First-principles data

Within r²SCAN, an O atom (bonded to 1 In, 1 Ga and 2 Zn; 2.82 Å from the defect) at an O vacancy (charge 0; the missing O was bonded to 2 In and 2 Zn; nearest metals Zn at 1.5 Å, Zn at 1.9 Å, In at 1.9 Å, In at 2.4 Å and Ga at 3.5 Å) in InGaZnO4 quenched into the amorphous state at 270 K ps⁻¹ (remark: such values missed their lab check; a learned potential made the glass) is found to have a ¹⁷O C_Q of 3.39 MHz and an electric-field-gradient (EFG) asymmetry η of 0.24.